DFT results

With r2SCAN+rVV10, we obtain for a surface Cu atom (bonded to 9 Cu, and to O of the adsorbate; level with the adsorbate-free surface's top heavy atom; one of 2 alike) beside intact adsorbed W(CO)6 on clean Cu(111) surface (coverage 1.14 × 10¹⁴ cm⁻²) (remark: at best metastable, as a reacted form is lower) a lower end of the Cu–Cu bond-length range of 2.48 Å, an upper end of the Cu–Cu bond-length range of 2.56 Å and a copper–oxygen bond distance to the adsorbate of 2.38 Å.